Q: What does DFT-r2SCAN give for Yb2SnF6 (R-3m, no. 166)?
A: The density is 6.21 g/cm³, the energy above competing phases is 90 meV/atom, the cohesive energy is 4.97 eV/atom and the states at Fermi level is 1.14 per eV per atom.

Task: estimate the DFT-r2SCAN result for Sr2CaMoO6 (R3).
Answer: density 4.61 g/cm³, energy above competing phases 83 meV/atom and cohesive energy 5.68 eV/atom

Q: What does DFT-r2SCAN give for Ni2AlSi (P4/mmm, no. 123)?
A: The density is 6.35 g/cm³, the energy above competing phases is 49 meV/atom, the cohesive energy is 4.93 eV/atom and the states at Fermi level is 0.23 per eV per atom.

Q: What does DFT-r2SCAN give for Zr2Ge (I4/mcm)?
A: The density is 7.05 g/cm³, the energy above competing phases is -25 meV/atom, the cohesive energy is 5.89 eV/atom and the states at Fermi level is 0.45 per eV per atom.